| formula | space group | case | functional | remark | overall reaction energy per atom removed [eV] |
|---|---|---|---|---|---|
| solid BaF$_2$ | Fm-3m | etch reaction BaF2(s) + 2 HI(g) → BaI2(g) + 2 HF(g) | ωB97M-V//r2SCAN+rVV10 | only r2SCAN+rVV10 has a lab check's verdict | 3.36 |
| β-ZrF$_4$(100) surface | - | reaction Zr* + 4 F* + 4 H2O(g) → Zr vacancy + Zr(OH)4(g) + 4 HF(g) at a top Zr atom (originally bonded to 6 F), simulation cell with a 1.54 nm² cross-section parallel to the surface | ωB97M-V//r2SCAN+rVV10 | r2SCAN+rVV10 missed its lab check on which materials etch | 5.72 |